## LaAgOSe (P4/nmm), (100) surface, 10.2 Å film
r2SCAN+D3(BJ)-ATM results
surface energy per unit area: 1.06 J/m2

## thortveitite-type As2Ca2O7 (C2/m), S on the O site (site 1 of 3), 1 in every 21 substituted
DFT-r2SCAN results
remark: doubtful: the cell's symmetry or starting geometry may have kept it from a lower structure
substitution energy: 3.41 eV

## monoclinic hafnium titanium silicide (Hf3Ti5Si8) (Pm), Ge on the Si site (site 4 of 8), 1 in every 16 substituted
PET-MAD-S 1.6 (machine-learned potential) results
substitution energy: 0.43 eV

## Cu3AsSe4 (I-42m), Sb substituting for Cu (site 2 of 2), 1 in 12
DFT-HSE06 results
substitution energy: 1.65 eV

## CoPt2Cu (R3m)
DFT-HSE06 results
net magnetization: 0.56 μB/atom

## Mg-Sc-Pd compound MgSc3Pd2, (110) slab, thickness t ≈ 12 Å
DFT-r2SCAN results
D(E) averaged from about 0.2 eV below to about 0.2 eV above E_F: 0.826 states/eV per atom

## cubic MgO2, Br on the Mg site, 1 in every 8 substituted
DFT-PBEsol results
substitution energy: 9.08 eV

## orthorhombic Ca-Ru-Ga compound CaRu2Ga3 (110) (Cmcm), 6.0-Å-thick slab
DFT (LDA) results
workfunction: 3.70 eV

## orthorhombic magnesium zinc sulfide (MgZn3S4) (Pmm2), In on the Mg site, 1 in every 4 substituted
DFT-r2SCAN results
lattice parameter a: 3.862 Å
lattice constant b: 7.803 Å
c-axis length: 5.500 Å
average nearest-neighbor distance at the 4-coordinate dopant site: 2.628 Å
per-atom volume change ΔV/V_0: 2.055 %

## Al3GaN3Sb, 2D form
DFT (LDA) results
remark: doubtful
workfunction: 4.81 eV

## tetragonal titanium tantalum silicide (TiTa2Si2) (P4/mbm), (100) surface plane, 9.9-Å-thick slab
DFT-PBEsol results
surface energy per unit area: 3.08 J/m2

## monoclinic cesium thallium indium iodide (CsTlIn2I4) (P2/m), neutral In vacancy defect (site 1 of 2), 32-atom supercell
DFT-PBEsol results
largest atomic spin magnetic moment: 0.076 Bohr magnetons